First-principles data

PBEsol, with HSE06's band energies predicts that LiNbO3-type ZnGeO3 (space group R3c) has a weighted electron mobility, the mobility times the density-of-states mass to the power 3/2 of 38 cm²/(V s) and an electron mobility along c of 250 cm²/(V s).
PBEsol, with HSE06's band energies predicts that chalcopyrite LiGaTe2 (space group I-42d) has a weighted electron mobility, the mobility times the density-of-states mass to the power 3/2 of 58 cm²/(V s) and an electron mobility along c of 22 cm²/(V s).
PBEsol, with HSE06's band energies predicts that GaSiO3 (space group P-31m) has a weighted electron mobility, the mobility times the density-of-states mass to the power 3/2 of 42 cm²/(V s) and an electron mobility along c of 200 cm²/(V s).
PBEsol, with HSE06's band energies predicts that SmKS₂ (space group No. 166) has a weighted electron mobility, the mobility times the density-of-states mass to the power 3/2 of 53 cm²/(V s) and an electron mobility along c, where the crystal is tetragonal, trigonal or hexagonal of 26 cm²/(V s).
PBEsol, with HSE06's band energies predicts that Sn₃BaO₄ (space group No. 190) has a weighted electron mobility, the mobility times the density-of-states mass to the power 3/2 of 21 cm²/(V s) and an electron mobility along c of 32 cm²/(V s).
PBEsol, with HSE06's band energies predicts that lithium aluminum ditelluride (LiAlTe₂) (space group No. 122) has a weighted electron mobility, the mobility times the density-of-states mass to the power 3/2 of 49 cm²/(V s) and an electron mobility along c of 130 cm²/(V s).
PBEsol, with HSE06's band energies predicts that ordered AgIn₀.₅Al₀.₅Se₂ (space group No. 82) has a weighted electron mobility, the mobility times the density-of-states mass to the power 3/2 of 45 cm²/(V s) and an electron mobility along c, where the crystal is tetragonal, trigonal or hexagonal of 850 cm²/(V s).
PBEsol, with HSE06's band energies predicts that Cu2InBS4 (space group I-4) has a weighted electron mobility, the mobility times the density-of-states mass to the power 3/2 of 55 cm²/(V s) and an electron mobility along c, where the crystal is tetragonal, trigonal or hexagonal of 410 cm²/(V s).